DFT results

formula	case	functional	remark	log10 of the uptake rate on bare Si over that on SiOCH (400 °C)
bare Si(100), with buckled dimers (p(2×2)) versus methylated amorphous SiO2 (a model of SiOCH), with 2.8 Si-CH3 and 1.4 OH per nm²	initial uptake of (tert-butyl)phosphine with no inhibitor, p_precursor = 10 Pa	transition-state theory on r²SCAN+rVV10 (no better than guessing on published processes)	this method missed its lab check on sticking probabilities; first steps on ideal surfaces, not a film's selectivity; one patch of a glass that a learned potential made; the slab may have a lower form; this approach missed its lab check on selectivity; uptake on SiOCH may be too low; uptake on bare Si may be too low	21.9